First-principles data

PBE+U+D3(BJ) run on CuZnO2 [P4/mmm] finished: calculated band gap Eg = 0.00 eV
GGA-PBE run on HfZrSn2Se8 [C2], -3% biaxial strain in the (010) plane finished: calculated band gap Eg = 0.78 eV
HSE06@PBE run on hexagonal Ag1 K5 Se3 [#189], ε_biax = +1.5% in the (0001) plane, all other strains zero finished: calculated band gap Eg = 1.87 eV
HSE06@PBE run on matlockite-type yttrium oxide chloride, (001) biaxial strain, ε = +1.5% finished: calculated band gap Eg = 6.60 eV
HSE06@PBE run on monoclinic ordered CaW0.5Mo0.5O4 [#5], (010) biaxial strain, ε = +1% finished: calculated band gap Eg = 5.09 eV
HSE06@PBE run on tetragonal Ca1 In1 P2 Rb1 [#115], ε_biax = +2.4% in the (001) plane, all other strains zero finished: calculated band gap Eg = 1.38 eV
PW91 run on Fe4CoNi3 [I4/mmm] finished: calculated band gap Eg = 0.00 eV
LDA (VWN) run on orthorhombic N3 Nb2 Zr1 [#71] finished: calculated band gap Eg = 0.00 eV